Calculated properties

crystal & system & theory & remark & minimum adsorbate–substrate bond length d(O–Ru) [Å] & largest O(adsorbate)–Ru(surface) bond distance [Å] & z − z(top heavy atom of the adsorbate-free surface) [Å] \\
\hline
Ru(0001) surface with a 1/4 ML p(2×2) oxygen adlayer in hcp hollow sites & O atom (bonded to 3 Ru of the surface) of reacted O3 (split into O (on Ru) and O2 (on Ru)), coverage 0.99 × 10¹⁴ cm⁻² & r2SCAN+rVV10 & other products may be lower & 1.95 & 2.01 & 0.1 \\